Computed values

| Compound | Symmetry | System | Functional | Remark | Result | experiment |
|---|---|---|---|---|---|---|
| stannite-type Cu2HgSiTe4 | - | Re replacing Hg (Re_{Hg}), 1/5 substitution | r²SCAN | doubtful | net spin moment of the cell 0.500 μB; largest spin moment on one atom 0.224 μB | - |
| Zr2O2TeS | Imma | - | TASK | - | hole mass (harmonic mean over directions) 0.529 m_e | - |
| CsCrI3 | Pbcn | - | r²SCAN | - | largest spin moment on one atom 3.816 μB | CsCrI3 (β, Pbcn): ordered moment 3.16 μB (for Cr, 1.2 K, neutron diffraction) |
| Po2Bi2Se | C2/m | - | r2SCAN+D3(BJ) | - | volume 34.1 Å³ per atom | - |